Simulation summary

r²SCAN gives Sc₅ZrIn₂ (Pbam) a calculated band gap E_g of 0.00 eV.